Computed values

compound; space group; method; heat of formation [eV atom⁻¹]
Ge1 Te2; I-42d; r²SCAN+rVV10; -0.02